Simulation summary

Task: estimate the r2SCAN+rVV10 result for HfI4 adsorbed on AlN(0001) with θ(NH₂) = 0.75 and θ(NH₃) = 0.25 per top-layer Al atom (in-plane cell area 1.00 nm²) (remark: the polar slab has an unscreened field).
Answer: Δμz of the cell on adsorption, with z along the outward normal and positive meaning positive end outward -1.59 e Å, ZPE correction to the adsorption energy 0.08 eV and harmonic adsorption entropy at 250 °C and 1 bar -224 J/(mol K)

Q: What does ωB97M-V//ωB97X-D3(BJ) give for NiHCl → NiCl + H (gas phase) (remark: not checked against measurements; an electronic state is unsure)?
A: The bond dissociation energy (BDE) at 0 K is 2.35 eV.

Q: What does CCSD(T)//ωB97X-D3(BJ) give for the gas-phase ion-pair formation e⁻ + SiEt2Cl2 → SiEt2Cl⁺ + Cl⁻ + e⁻ (remark: not checked against measurements)?
A: The 0 K thermochemical threshold energy is 7.99 eV.

Task: estimate the HISS result for C at an interstitial site (Cᵢ) in diamond-cubic Ge [Fd-3m] (N↑ − N↓ equivalent to 1 μB at q = +1 and 0 μB at q = 0) (remark: the spin is unsure; this method missed its lab check).
Answer: donor level (0/+) above Ev 0.52 eV and donor level (0/+) below Ec 0.54 eV

Task: estimate the rev-vdW-DF2//r2SCAN+rVV10 result for the reaction O-H* + Ru(EtCp)2 → O-Ru(EtCp)* + EtCpH (Ru(EtCp)2 = bis(ethylcyclopentadienyl)ruthenium) at a full inhibitor layer of methanesulfonic acid (bound by MeSO3H + OH* → CH3SO3* + H2O; 0.7 per nm²) on methylated a-SiO₂ (SiOCH model) with 2.8 Si-CH₃ and 1.4 OH per nm² (in-plane cell area 1.45 nm²) (remark: not checked against measurements; one patch of a glass that a learned potential made; the slab may have a lower form).
Answer: apparent barrier (transition state vs. separated reactants) 1.80 eV, reaction barrier from the adsorbed state 2.39 eV, ΔE‡ shift of the TS level by the inhibitor (inhibited − uninhibited, best site on each) 0.59 eV, reaction energy to the adsorbed products, relative to the separated reactants 1.00 eV and reaction energy between isolated reactants and isolated products 2.37 eV

Task: estimate the rev-vdW-DF2 result for solid Zn4(C2H7N2)4(Et)4 (C2H7N2 has SMILES CN(C)[NH-]) (crystalline molecular solid, P21/c symmetry, primitive-cell Z = 4).
Answer: mean bond length ⟨d(Zn–C)⟩ 2.004 Å, mean bond length ⟨d(Zn–N)⟩ 2.120 Å, minimum intermolecular H–H distance 2.12 Å, smallest intermolecular C–H separation 2.80 Å and minimum intermolecular C–C distance 3.62 Å

Q: What does scalar-relativistic CCSD(T) give for the Fe–Xe pair (neutral atoms, isolated) (classical trajectories on the repulsive branch of the lowest potential curve found, at the stated c.m. energy) (remark: not checked against measurements; a point of its curve is missing; less sure, as one determinant describes the pair poorly)?
A: The momentum-transfer cross section at 100 eV is 4.55 Å², the momentum-transfer cross section at 300 eV is 2.83 Å² and the momentum-transfer cross section at 1000 eV is 1.52 Å².

Q: What does RPBE on r2SCAN+rVV10 geometries give for one Rh atom on free-standing monolayer h-BN with a single B vacancy (remark: the same calculation in r2SCAN+rVV10 missed its lab check)?
A: The Eb at the lowest-energy site, relative to the free atom (positive = bound) is 7.99 eV, the saddle-point energy for passing through, measured from the free-atom limit is -5.34 eV, the energy relative to an adatom on the pristine sheet at its deepest site is -7.39 eV and the energy change from an adatom on the pristine sheet to the transition state for crossing the sheet is -4.75 eV.

Task: estimate the DFT-LDA result for t-phase (P42/nmc) HfO₂ with an uncompensated O-vacancy concentration of 3.12% of O sites (Hf₃₂O₆₂ cell, energetically most favorable orientation of this phase when held to the polar phase's (111) plane at -2% equibiaxial strain) (remark: not checked against measurements; the tetragonal cell is distorted, and is tetragonal only on average).
Answer: smallest of the three pseudocubic lattice parameters 5.045 Å, intermediate axis length of the pseudocubic unit cell 5.046 Å and longest pseudocubic axis 5.172 Å

Q: What does r2SCAN+rVV10 give for an O atom (in ClOS; bonded to S, and to Si of the surface) of reacted SOCl2 (split into ClOS (on Si) and Cl (on Ge)) on Si₀.₅Ge₀.₅(100)-(2×1) slab whose dimer atoms each carry one H (adsorbate coverage of 0.82 per nm²) (remark: one random arrangement of the alloy; other products may be lower)?
A: The interatomic distance between bonded O and S atoms is 1.63 Å, the O–Si(surf) bond length is 1.68 Å and the height above the topmost non-hydrogen atom of the adsorbate-free surface is 1.5 Å.

Q: What does HSE06 ΔSCF on r2SCAN+rVV10 geometries give for a surface Zr atom (bonded to 6 O, and to O of the adsorbate; 1.8 Å below the adsorbate-free surface's top heavy atom; one of 2 alike) beside reacted HCOOH (split into CHO2 (on Zr) and H (on O)) on hydroxylated monoclinic ZrO2(-111), with 4.5 bridging OH per nm² (coverage 0.75 per nm²) (remark: its lab check passed, but had no case like this; its calibration, in a metal, may not carry over; other products may be lower; less sure for a transition metal in a compound)?
A: The Zr 3d5/2 core ionization energy (relative to the vacuum level of the surface with no adsorbate, calibrated using one experimental peak) is 186.27 eV.

Q: What does scalar-relativistic PBE0 give for the S–Kr pair (neutral atoms, isolated) (lowest electronic state found, head-on collision, vs. center-of-mass energy) (remark: not checked against measurements)?
A: The closest-approach distance at 1 eV is 2.353 Å, the closest-approach distance at 3 eV is 1.843 Å, the closest-approach distance at 10 eV is 1.568 Å, the closest-approach distance at 30 eV is 1.321 Å, the closest-approach distance at 100 eV is 1.039 Å and the closest-approach distance at 300 eV is 0.764 Å.

Q: What does B2GP-PLYP-D3(BJ)//ωB97X-D3(BJ) give for the gas-phase dissociative electron attachment e⁻ + Ta(vinyl)Cl4 → TaCl4 + C2H3⁻ (remark: not checked against measurements)?
A: The 0 K thermochemical threshold energy is 2.27 eV.

Task: estimate the DD-RSH-CAM result for Zr on C's site in 3C-SiC [F-43m] (remark: a charge may not be stable).
Answer: highest thermodynamically stable charge state 4 e

Task: estimate the RPBE + transition-state theory with r2SCAN vibrations result for the Ir vacancy on Si-terminated MnP-type IrSi(011) (ideal cut, lowest-energy termination) (remark: the same calculation in r2SCAN missed its lab check on pure metals' adatoms; the perfect crystal would probably distort at 0 K; a lower path may exist; the crystal distorts easily, so it may depend on the cell).
Answer: base-10 logarithm of the defect diffusion coefficient (cm²/s) across [100] at 300 °C -21.7

Task: estimate the LAK on r2SCAN geometries result for an O atom (bonded to 1 In and 2 Zn; 3.49 Å from the defect) at interstitial H (charge +1; as a hydroxyl; nearest metals In at 2.4 Å, In at 2.6 Å, Zn at 2.8 Å, Zn at 2.8 Å and Ga at 2.8 Å) in amorphous InGaZnO4 (cooled at 270 K/ps) (remark: such values missed their lab check; a learned potential made the glass).
Answer: oxygen-17 quadrupolar coupling C_Q 2.39 MHz